formula & space group & functional & width of the hyperbolic range of photon energy [eV] & chroma C* & lightness L* & redness a* & yellowness b* & least plasma energy over polarisations [eV] \\
\hline
copper selenide (Cu2Se3) & Fdd2, no. 43 & r2SCAN+rVV10 & 0.00 & 3 & 72 & 3 & -1 & 1.65 \\
magnesium titanium nitride (MgTi5N6) & C2/m, no. 12 & r2SCAN meta-GGA & 0.00 & 44 & 65 & 29 & 33 & 4.20 \\